{"formula": "Mn₁₃Ge₂", "sg": "No. 2", "xc": "r²SCAN+rVV10", "magnetic-moment-induced volume change ΔV/V [%]": 33.49, "degree of lattice deformation between the magnetic and nonmagnetic structures [%]": 6.63}